DFT results

When the reaction O-InMe2* + NH3 → O-InMe(NH2)* + CH4 (co-reactant's ligand exchange; following O-H* + InMe3 → O-InMe2* + CH4; the grafted In is bonded to one O and one OH of the surface) on low-cristobalite SiO2(101) with 4.9 single silanol groups per square nanometre (1.63 nm² supercell) is calculated with transition-state theory on r2SCAN+rVV10 (remark: this method missed its lab check on barriers), the lg(k/s⁻¹), adsorbed state → TS, at 400 °C is 4.7.